First-principles data

1. InGaZnO$_{4}$ (amorphous, low density, 4.75 g/cm³), O atom (neighbours Zn at 1.83 Å (which has 3 O), Ga at 1.85 Å (4 O), Ga at 2.15 Å (5 O)), quenched sample no. 8, free of defects, convolved with a 1 eV broadening function, energies calibrated on the observed peak of ZnO: r²SCAN with a full core hole (remark: not checked against measurements; a learned potential made the glass) O K-edge σ$_{abs}$ at peak 1 of 4 1.04 Mb, σ$_{peak}$ (O K-edge, 2nd of 4 peaks) 0.68 Mb, O K-edge XANES intensity at the top of peak 3 of 4 (as a cross section) 0.72 Mb, σ$_{peak}$ (O K-edge, peak 4 of 4) 0.48 Mb